Simulation summary

Sc$_6$Ni$_2$Ga (#71) by r²SCAN -> ħω_p (intraband, unscreened) 1.57 eV, lowest principal unscreened plasma frequency 1.39 eV, lowest plasmon energy 13.73 eV, plasmonic figure of merit −ε′/ε″ at 633 nm 0.15, solar absorptance α$_s$ (opaque) 43 %, visible transmittance T$_{vis}$ at a film thickness of 10 nm 27 %
(NH$_4$)$_2$Cu$_3$(PO$_3$F)$_4$ (#14) by r²SCAN+rVV10 -> C46 -1.3 GPa